| compound | system | theory | remark | nitrogen incorporation energy with uptake of NH3 and release of H2O [eV per N] |
|---|---|---|---|---|
| a free-standing (111) film of 6 cation layers cut from monoclinic (P21/c) HfO2 | bare, doped with 2 N for O and 1 O vacancy per 49 Å² cell, dopants in the second cation layer | one-shot HSE06 on r²SCAN+rVV10 orbitals and geometries | not checked against measurements; includes a lasting rearrangement of the host; includes a move of the O vacancy to the surface | 2.674 |